According to r²SCAN+rVV10, wz-GaN:Mg,Sn with 25% Mg and 25% Sn as percentages of all cation sites (fully relaxed, single Ga₂₄Mg₁₂Sn₁₂N₄₈ SQS) has a mean Born effective charge of N (perpendicular to c) of -2.61 e and a mean Born effective charge of N (along c) of -2.75 e.
At the HSE06 on r²SCAN geometries level, an O atom (bonded to 1 Ga and 3 Zn at 1.86 to 2.47 Å) in amorphous In-Ga-Zn oxide (In:Ga:Zn = 1:3:6) (defect-free, quenched sample 4) (remark: such values missed their lab check; a learned potential made the glass) shows a quadrupole coupling C_Q of ¹⁷O of 2.98 MHz.
At the LAK on r²SCAN geometries level, an O atom (bonded to 2 In, 1 Ga and 1 Zn at 1.94 to 2.20 Å) in amorphous phase of In-Ga-Zn-O with 4:2:3 cation stoichiometry (quenched, defect-free, sample ID 4) (remark: such values missed their lab check; a learned potential made the glass) shows a quadrupole coupling C_Q of ¹⁷O of 1.36 MHz.
According to LDA on r²SCAN+rVV10 geometries, a vacuum-separated Hf₀.₅Zr₀.₅O₂ (001) slab containing 6 cation planes and constructed from the non-centrosymmetric orthorhombic structure (space group Pca2_1) (polar axis c, Hf and Zr in alternate planes, 1×2 cell, with 2 × (OH⁻ added on the positive face and H⁺ added on the negative face), doped with 1 Si for Hf per 53 Å² cell, dopants in the middle layers) (remark: not checked against measurements; the doped film is only metastable) has a solution energy (taking up α-cristobalite and giving off monoclinic HfO2) of 1.209 eV per Si.
At the r2SCAN meta-GGA level, a Co_C center in 4H-SiC (substitutional site 2a, coordination number 4 with Si ligands, mean bond length at the site 1.89 Å) shows a Bader charge of the Co atom (defect charge +2) of -0.65 e, a Bader charge of the Co atom (defect charge +1) of -1.12 e, a Bader charge of the Co atom (defect charge 0) of -1.04 e and a Bader charge of the Co atom (defect charge -1) of -1.09 e.
At the optB88-vdW//rev-vdW-DF2 level, H atom transfer from adsorbed CH₃ to the Si-terminated TaSi₂(101̄2) surface, leaving CH₂* (remark: not checked against measurements; the surface itself rearranges) shows a reaction energy (each species adsorbed separately) of 0.14 eV.
At the r²SCAN+rVV10 level, a vacuum-separated HfO₂ (100) slab containing 6 cation planes and constructed from the non-centrosymmetric orthorhombic structure (space group Pca2_1) (c as polar axis, peroxo groups on both surfaces from 1 additional O per 25 Å² on each) (remark: not checked against measurements) shows a spacing between cation layers 1 and 2 (counted from the surface, mean of both faces) of 2.622 Å, a spacing between cation layers 2 and 3 (counted from the surface, mean of both faces) of 2.630 Å and a spacing between cation layers 3 and 4 (counted from the surface, mean of both faces) of 2.622 Å.
In experiments on AlN (P63mc), the defect level above the valence band is 530 meV (for Mg, acceptor, approximate). At the HSE06 hybrid DFT level, Mg on Al's site in wurtzite AlN (space group P63mc) (in its lowest form at each charge) (remark: not checked against measurements) shows a transition level above valence band (0/-1) of 0.68 eV, a pressure coefficient of the transition level's height above the valence band (0/-1) of -2 meV/GPa and a pressure coefficient of the transition level's depth below the conduction band (0/-1) of 46 meV/GPa.
According to r²SCAN with HSE06 band edges, a Sn_Nb center in rhombohedral LiNbO₃ (space group R3c) (remark: a further charge may be stable; this method missed its lab check) has a highest stable charge of 3 e and a lowest stable charge of -1 e.
According to r²SCAN ΔSCF on HSE06 geometries, an Al atom (bonded to 1 F at 1.69 Å, 2 O at 1.74 to 1.81 Å and 1 N at 1.82 Å; bonded to the added F; 0.7 Å into the amorphous Al2O3 from the interface at the N face (000-1) of Al0.25Ga0.75N) at an O vacancy with added 2 F (charge 0; 1.2 Å into the amorphous Al2O3 from the interface at the N face (000-1) of Al0.25Ga0.75N) in a stack of Al2O3 on Al0.25Ga0.75N(0001) (remark: atoms' shifts narrowly missed their lab check; one small model of the interface; the glass has partly ordered; the frozen core made Al's shifts 12% off in test molecules) has a core-level Al 2p binding-energy shift (relative to the same atom without the defect) of 0.38 eV.
At the r²SCAN-D4//ωB97X-D3(BJ) level, the gas-phase dissociative electron attachment e⁻ + Ta(NtBu)(NEt2)3 → Ta(NtBu)(NEt2)2⁻ + NEt2 (remark: not checked against measurements) shows a thermochemical threshold energy at 0 K of 3.31 eV.
At the a collision-limit estimate on ωB97M(2)//PBE0-D3(BJ) with Lindemann falloff level, the gas-phase reaction MoCp(CO)2(NO) → MoCp(CO)2 + NO (remark: not checked against measurements; a ground state's spin is unsure) shows a log10 of an upper bound on the rate constant in s⁻¹ (300 °C, in 100 Pa of N2) of -13.7.
At the LAK on r²SCAN geometries level, the perfect dislocation of pure screw character in InAs (space group F4̄3m) (1/2⟨110⟩ dislocation, line along ⟨110⟩, most stable core structure found, dipole array with a core–core distance of 21 Å) (remark: the same calculation in HSE06 missed its lab check) shows a highest filled level above the bulk valence band (with a bulk gap of 0.26 eV) of 0.18 eV and a lowest empty level above the bulk valence band (with a bulk gap of 0.26 eV) of 0.35 eV.
At the rev-vdW-DF2 level, the band of the symmetric Mo-O stretch of O bonded to Mo and Ru (one mode per cell) at the reacting site after the step MoO2Cl2 → MoO2Cl* + Cl* on clean (0001) surface of ruthenium (1.0 nm² supercell) (remark: the product may have lower forms) shows a mean length of the stretching bonds of 1.789 Å.
According to r²SCAN+rVV10//rev-vdW-DF2, CH₂CC* on Si-terminated NiSi₂(111) (remark: the same calculation in rev-vdW-DF2 missed its lab check) has a formation energy (against CH4(g) and H2(g)) of 4.99 eV.
At the HSE06 ΔSCF on r²SCAN+rVV10 geometries level, an In atom (in C2H6In; bonded to 2 C, and to 2 O of the surface) of the adsorbed product of the step O-H* + InMe3 → O-InMe2* + CH4 on hydroxylated (0001) surface of wurtzite ZnO with 5.6 bridging OH groups per nm² (surface concentration Γ = 0.92 nm⁻²) (remark: its lab check passed, but had no case like this; the slab has an unscreened polarization field; the slab's own field lowers the top's lines by roughly 0.2 eV against the substrate's; its calibration, in a metal, may not carry over; the product may have lower forms) shows a core-level In 3d5/2 binding energy (from the vacuum level of the adsorbate-free surface, calibrated to one measured line) of 447.36 eV.
At the r²SCAN+rVV10 level, a Cu monomer on bare GaAs(110) (no chemical reaction with the support) (remark: this method missed its lab check) shows a binding energy against the free atom (positive if bound) of 2.47 eV.
At the HSE06 on r²SCAN geometries level, an O atom (bonded to 2 In and 1 Ga; 2.63 Å from the defect) at an O vacancy holding one H (charge +1; as H on metal; the missing O was bonded to 3 In and 1 Zn; nearest metals Zn at 1.8 Å, In at 2.1 Å, In at 2.5 Å, In at 2.6 Å and Zn at 3.6 Å) in amorphous phase of In-Ga-Zn-O with 3:1:2 cation stoichiometry (remark: such values missed their lab check; a learned potential made the glass) shows a quadrupole coupling C_Q of ¹⁷O of 4.86 MHz.
At the rev-vdW-DF2 level, the band of the Al-O stretch of OH bonded to two Al (one mode per cell) at the reacting site after the step O-H* + MoF6 → O-MoF5* + HF on hydroxylated α-Al₂O₃(0001) with a bridging OH density of 15.3 nm⁻² (1.4 nm² supercell) (remark: such values missed their lab check in r2SCAN+rVV10; the product may have lower forms; less sure, as it couples to atoms that were held) shows a harmonic wavenumber of 691 cm-1.
At the RPBE//rev-vdW-DF2 level, the dissociation of adsorbed TiHF into adsorbed TiH and F on the N/Ti-terminated TiN(100) surface shows an activation barrier from the adsorbed reactant of 1.57 eV.
According to r²SCAN with semicore states, a Ga atom (bonded to 4 O at 1.81 to 1.99 Å) in amorphous phase of In-Ga-Zn-O with 3:2:1 cation stoichiometry (quenched, defect-free, sample ID 2) (remark: such values missed their lab check; a learned potential made the glass) has a quadrupole coupling C_Q of ⁷¹Ga of 30.5 MHz.
At the CCSD(T) with measured sublimation enthalpies level, the reaction Mo((CH3)3CN)2Cl2(g) + 8 O2(g) → Mo(s) + 8 CO(g) + N2(g) + 2 HCl(g) + 8 H2O(g) shows a reaction enthalpy at 298 K of -28.06 eV.
According to r²SCAN+SOC + Boltzmann transport with a constant mean free path, Pd₅B₂ (space group C2/c) (r²SCAN geometry, b < c < a setting) (remark: not checked against measurements) has a transverse orbital magnetoresistance Δρ/ρ (averaged over three axes, with field times mean free path at 100 T nm) of 2.4 %, a transverse orbital magnetoresistance Δρ/ρ (averaged over three axes, with field times mean free path at 1000 T nm) of 57 %, a longitudinal orbital magnetoresistance Δρ/ρ (averaged over three axes, with field times mean free path at 100 T nm) of 1.1 % and a longitudinal orbital magnetoresistance Δρ/ρ (averaged over three axes, with field times mean free path at 1000 T nm) of 24 %.
At the transition-state theory on rev-vdW-DF2//r²SCAN+rVV10 level, the reaction MoOCl4 → MoOCl3* + Cl* on bare copper(111) (0.88 nm² slab cell, gas phase at 10 Pa) (remark: this method missed its lab check on sticking probabilities; the product can fall back, so it assumes a further step that takes 1 s) shows a log10 of the net rate per site in s⁻¹, ignoring competing reactions (150 °C) of 0.9, a log10 of the net rate per site in s⁻¹, ignoring competing reactions (250 °C) of 0.9, a log10 of the net rate per site in s⁻¹, ignoring competing reactions (350 °C) of 0.8 and a log10 of the net rate per site in s⁻¹, ignoring competing reactions (450 °C) of 0.7.
At the r2SCAN meta-GGA level, H interstitial in amorphous Ga-Zn-O (Ga:Zn = 1:1) (charge state -1, H forms a hydroxyl on an O with two Zn neighbours (2.06, 2.08 Å) and one Ga (2.09 Å), nearest other O 1.95 Å from H) (remark: a learned potential made the glass; this method's wavenumbers just missed their lab check) shows a harmonic O-H stretch wavenumber of 3564 cm-1, a O-H bond length of 0.974 Å and a Bader charge of H of 0.60 e.
According to a mean-field microkinetic model on r²SCAN+rVV10//rev-vdW-DF2 (worse than guessing on published processes), the Ir(acac)(CO)₂/purge/O₂/purge/NH₃/purge sequence for thermal ALD of Ir on Ir(111) (doses: 10 Pa for 2 s then 100 Pa for 10 s then 100 Pa for 10 s, with 5 s purges, acac: acetylacetonate) (remark: this model missed its lab check; the model has no sink for the precursor's carbon, so any that stays limits growth; unlimited, CVD-like growth from an endless supply of gas, with solid C favoured) has a net Ir growth per cycle (400 °C) of 11 atoms/nm².
At the scalar-relativistic LDA level, a free pair of neutral chlorine and molybdenum atoms (spin treatment: unrestricted, state: lowest found) (remark: unlike r2SCAN's) shows a net number of unpaired spins (1.6 Å apart) of 3.
According to r²SCAN+rVV10, one Sb atom on free-standing pristine monolayer 1T-TiS2 (where it lands) (remark: this method missed its lab check) has a distance from the sheet's mid-plane of 2.96 Å.
At the ωB97M-V//ωB97X-D3(BJ) level, the reactant complex of the gas-phase protolysis MoOCl4 + (CH3)2NNH2 → MoO(CH3N(CH3)NH)Cl3 + HCl (singlet spin state) (remark: not checked against measurements) shows an enthalpy at 298 K relative to the separated reactants of -86.7 kJ/mol.
At the ωB97M-V/SMD//B3LYP-D4 with 12 explicit outer waters level, the aqueous equilibrium [SnF3(H2O)3]⁺ + F⁻ ⇌ [SnF4(H2O)2] + H2O (remark: this method missed its lab check; the method's mean absolute error on like measurements is 1.8 log units) shows a log10 of the binding constant at 25 °C of 5.1 and a standard Gibbs energy of reaction at 25 °C of -29.0 kJ/mol.
According to HSE06 (relaxed in HSE06), oxygen vacancy in amorphous gallium–zinc oxide (Ga:Zn atomic ratio 1:2) (model 6 (156 atoms/cell), Fermi level at EC, reservoir ½O₂) (remark: a learned potential made the glass; not checked against measurements) has a formation energy at the most stable site (charge +2) of 3.59 eV.
At the r²SCAN on r²SCAN+rVV10 geometries level, one HCl molecule in bridged organosilica glass (SiCOH) with 25% CH₂ and 75% O bridges (simulated as Si₃₂C₁₆O₄₈H₃₂) (most stable site in a single supercell, center 2.99 Å from the nearest unperturbed host atom, shortest guest–host distance d(H–O) = 1.77 Å) (remark: not checked against measurements; the glass is a bond-switching model) shows a solution energy (from the free gas, negative if bound) of -0.32 eV.